DFT results

Within PBE, AlCu2InO4 [C2/m] (ε_[100] = +1%, uniaxial) is found to have an energy relative to the unstrained cell of 1.044 meV/atom and a uniaxial stress, positive in tension of 2.771 GPa.
Within PET-MAD-S 1.6 (machine-learned potential), PbSn4Se5 [I4/mmm] (+1.2% biaxial strain in the (001) plane) is found to have an energy relative to the unstrained cell of 3.247 meV/atom and a mean in-plane stress, positive in tension of 1.454 GPa.
F2Pb [Fm-3m] ((001)-plane biaxial strain: -2.4%) was studied in PBEsol, where its energy relative to the unstrained cell equals 7.690 meV/atom and its mean in-plane stress, positive in tension equals -2.835 GPa.
Within PBEsol, ordered Cs0.5K0.5Br [P-3m1] ((0001)-plane biaxial strain: -0.75%) is found to have an energy relative to the unstrained cell of 0.372 meV/atom and a mean in-plane stress, positive in tension of -0.168 GPa.
GeSi4 [Cm] (+0.5% biaxial strain in the (100) plane) was studied in Tersoff (force field), where its energy relative to the unstrained cell equals 0.609 meV/atom and its mean in-plane stress, positive in tension equals 0.940 GPa.
Within PET-OMAD-S (machine-learned potential), Hg2SeTe3Zn2 [Pm] ((001)-plane biaxial strain: +2%) is found to have an energy relative to the unstrained cell of 5.916 meV/atom and a mean in-plane stress, positive in tension of 1.567 GPa.
21R-CSi [R3m] ((0001)-plane biaxial strain: -0.8%) was studied in Vashishta (force field), where its energy relative to the unstrained cell equals 1.911 meV/atom and its mean in-plane stress, positive in tension equals -3.773 GPa.
InTe [I4/mcm] (+2% biaxial strain in the (001) plane) was studied in LDA, where its energy relative to the unstrained cell equals 3.487 meV/atom and its mean in-plane stress, positive in tension equals 0.925 GPa.